Q: What does HSE06 give for a C-for-Mg substitution in ordered Mg0.25Zn0.75Se (space group P-43m, No. 215) (alloy with an ordered atomic arrangement)?
A: The distance from the C atom to its nearest neighbour, Se (charge +2) is 2.04 Å, the displacement of the C atom from the lattice site (charge +2) is 0.06 Å, the distance from the C atom to its nearest neighbour, Se (charge +1) is 1.95 Å, the displacement of the C atom from the lattice site (charge +1) is 0.56 Å, the distance from the C atom to its nearest neighbour, Se (charge -1) is 1.73 Å and the displacement of the C atom from the lattice site (charge -1) is 2.87 Å.

Q: What does HSE06 give for a N–Al defect pair (N_i–Al_Ga) in wurtzite gallium(III) nitride (space group P63mc, No. 186) (most stable configuration of each charge state) (remark: it may have changed its form; not checked against measurements)?
A: The transition level above the valence band top at +2% biaxial strain in the (001) plane (+1/0) is 1.850 eV.

Q: What does r²SCAN+rVV10 give for the band of the umbrella of CH3 bonded to N (2 modes per cell) at the reacting site before the step O-H* + O-SiMe2(NMe2)* → (O)2SiMe2* + HNMe2 (earlier: SiMe2(NMe2)2 binds at O-H and loses NMe2 as HNMe2) on α-Al2O3(0001) (hydroxylated, bridging OH: 15.3 nm⁻²) (lateral cell size 1.4 nm²) (remark: such values missed their lab check in r2SCAN+rVV10)?
A: The harmonic wavenumber (intensity-weighted mean) is 1433 cm-1 and the harmonic wavenumber with D in place of H is 1080 cm-1.

Task: estimate the r²SCAN+rVV10//rev-vdW-DF2 result for atomic Zn adsorbed on Rh(111) precovered with 15.9 Zn per nm² (1.57 nm² cell) (remark: the same calculation in rev-vdW-DF2 missed its lab check on clean surfaces; the slab's lower magnetic state isn't used).
Answer: adsorption energy (negative if bound) -0.76 eV

Task: estimate the binary-encounter-Bethe (BEB) theory on G0W0 levels//ωB97X-D3(BJ) result for gaseous GeMe2(NH2)2 (name: diaminodimethylgermane) (remark: not checked against measurements).
Answer: total electron-impact ionization cross section at 70 eV 15.7 Å², total electron-impact ionization cross section at 100 eV 15.2 Å², total electron-impact ionization cross section at 200 eV 11.9 Å², total electron-impact ionization cross section at 500 eV 6.89 Å² and total electron-impact ionization cross section at 1000 eV 4.15 Å²

Task: estimate the BEEF-vdW on rev-vdW-DF2 geometries result for an ordered monolayer of the phosphonic acid C6H7O3P (R-PO(OH)2 → RPO3* + H2, R = phenyl) on unmodified silver (111) (coverage 3.97 molecules nm⁻², 2 per surface cell) (remark: not checked against measurements).
Answer: reaction energy per molecule (from the uncoated surface and the gas, negative if favourable) 0.40 eV and work function of the uncoated surface 4.67 eV

Task: estimate the DD-r²SCAN result for a Nb–Al defect pair (Nb_Hf–Al_Hf) in m-hafnia (most stable configuration of each charge state) (remark: the supercell may bias an open shell's anisotropy; not checked against measurements).
Answer: slope of the formation energy with tensile biaxial strain in the (001) plane (charge -1, Fermi level at the valence band top) 211 meV/% and slope of the formation energy with tensile strain under uniaxial stress along [100] (charge -1, Fermi level at the valence band top) -10 meV/%

Q: What does rev-vdW-DF2//r²SCAN+rVV10 give for NH2 adsorbed on bare monoclinic ZrO2(001) (coverage 0.93 per nm², intact) (remark: not checked against measurements; the surface is metastable, as it has a lower form)?
A: The adsorption energy (negative if bound) is -1.71 eV.

Q: What does harmonic transition-state theory on rev-vdW-DF2 give for the bond-breaking step CH3CH(CH3)OH* → CH3CH(CH2)OH* + hydrogen adatom on molybdenum (110) with a preadsorbed C6H6 density of 1.7 nm⁻² (simulation cell of 1.75 nm² in the surface plane) (remark: this method missed its lab check on clean surfaces' barriers; any barrier to entering the layer is left out; may be too fast, as any rise to the separated fragments isn't counted)?
A: The log10 of the reaction probability per collision from the gas (300 °C, if the layer doesn't block it) is -4.3.

Q: What does r²SCAN+rVV10 give for an N atom (bonded to 2 C, and to Ga of the surface) of intact adsorbed Sn(NMe2)4 on bare GaAs (110) substrate (coverage 0.74 × 10¹⁴ cm⁻²) (remark: partly dissociated, with a bond stretched by over 18%)?
A: The bond length N-C is 1.47 Å, the bond length N-Ga (to the surface) is 2.02 Å and the height above the adsorbate-free surface's top heavy atom is 1.7 Å.

Q: What does PBEsol give for a single copper adatom on Al(111) whose surface layer is a quarter Si (remark: the same calculation in r2SCAN+rVV10 missed its lab check on metal adatoms; the adatom is metastable, as it's lower once it enters or rearranges the surface; it's partly embedded in the top layer; the added element's arrangement is assumed)?
A: The adsorption energy from the free atom (negative if bound) is -3.537 eV.

Task: estimate the rev-vdW-DF2 result for the band of the bend of OH bonded to Si (mixed with the Si-O stretch of OH bonded to Si; motion of the slab's own bonds; the 3rd highest in wavenumber of 3 such; 3 modes per cell) at the reacting site after the step O-H* + RuCpEt(CO)2 → O-Ru(C5H5)(CO)2* + C2H6 on α-cristobalite SiO2(101) with 4.9 single silanols per nm² (1.6 nm² cell) (remark: such values missed their lab check in r2SCAN+rVV10; the product may have lower forms).
Answer: harmonic wavenumber (intensity-weighted mean) 872 cm-1

Task: estimate the r²SCAN+rVV10 result for the band of the antisymmetric Ti-Cl stretch of Cl bonded to Ru and Ti (one mode per cell) at the reacting site before the step TiCl3* → TiCl2* + Cl* (earlier: TiCl4 dissociates at its bond to Cl) on Ru(0001) (clean) (lateral cell size 1.0 nm²) (remark: such values missed their lab check in r2SCAN+rVV10).
Answer: harmonic wavenumber 347 cm-1

Q: What does optB88-vdW//rev-vdW-DF2 give for the decomposition of surface-bound Ir(CH2CHCH2)(CO)3 to surface-bound Ir(CH2CCH2)(CO)3 and H on Ir(211) with 7.7 coadsorbed O atoms per nm² (simulation cell of 1.82 nm² in the surface plane) (remark: the same calculation in rev-vdW-DF2 missed its lab check on clean surfaces' barriers; an adsorbed state may be short-lived; it may split as it lands; the barrier may be too high, as the path starts above the reactants' lowest state)?
A: The activation barrier from the adsorbed reactant is 0.92 eV.

Task: estimate the r2SCAN result for a Si dangling bond (backed by three Si, a centre of the Pb family) near the interface of SiO2 on Si0.75Ge0.25(110) strained to Si (0.9 Å into the Si0.75Ge0.25 from interface 1, total charge 0, reaction: Si• + H2S → Si-SH + H) (remark: one path at one site in one model; the bonds that change differ from those named; the released atom ends up bonded, not free; the products have a lower arrangement; only H's modes are counted, with one too many at the saddle; not checked against measurements).
Answer: zero-point correction to the forward barrier (with hydrogen) -0.104 eV, zero-point correction to the forward barrier (with deuterium) -0.074 eV, zero-point correction to the reverse barrier (with hydrogen) -0.088 eV, zero-point correction to the reverse barrier (with deuterium) -0.063 eV, zero-point correction to the reaction energy (with hydrogen) -0.016 eV and zero-point correction to the reaction energy (with deuterium) -0.011 eV

Task: estimate the r²SCAN + one-dimensional multiphonon theory with HSE06 coupling result for a vacancy of C in 3C-SiC (space group F-43m) (net spin 0 μB at charge +2 and 1 μB at charge +1) (remark: from an extrapolated curve; other routes probably dominate; such values missed their lab check badly, and real capture can be far faster).
Answer: direct multiphonon capture cross-section at 300 K (electron capture at charge +2) 2.2e-18 cm²